monoclinic C6N4 (P21/c), pressurized to 2 GPa
functional: HSE06+D3(BJ)
lowest zone-centre optic mode frequency (negative when imaginary): 50.03 cm⁻¹

VInAsF6 (P3)
functional: DFT (r2SCAN)
formation energy from the elements: -2.32 eV atom⁻¹

orthorhombic SiTe2 (Ibam), pressurized to 6 GPa
functional: rVV10
density of electronic states g(E) within roughly 0.2 eV on either side of the Fermi level: 0.241 states/eV per atom

Sc6Zn2CO (Fm-3m)
functional: DFT (PBEsol)
volume per atom: 16.9 Å3/atom

tetragonal ordered Hg0.6Zn0.4Te (I-4m2), uniaxially strained by -1.2% along [001]
functional: DFT (r2SCAN)
volume per atom: 32.5 Å3/atom

tetragonal LiIn2AsTe2 (I-4m2)
functional: LDA+SOC
volume per atom: 29.6 Å3/atom

hexagonal KCdP (P63/mmc)
functional: PET-OMAD-S (machine-learned potential)
formation energy from the elements: -0.35 eV atom⁻¹

trigonal HfMoSi2C4 (P3m1), +1% equibiaxial strain in (0001)
functional: r²SCAN+SOC
volume per atom: 12.5 Å3/atom

Ag3BiTe4 (C2/m)
functional: DFT (r2SCAN)
⟨d⟩ from the Te site to its 6 NNs: 3.049 Å

tetragonal Ca3PbS4 (P4/mmm), pressurized to 4 GPa
functional: PET-OMAD-S (machine-learned potential)
volume per atom: 22.0 Å3/atom

rhombohedral In2Ga3N3As2 (R3m)
functional: DFT (r2SCAN)
theoretical VBM–CBM gap: 0.00 eV

orthorhombic Cs2PdSe2 (Immm)
functional: DFT (PBEsol)
remark: doubtful
electron band mass: 0.95 m_e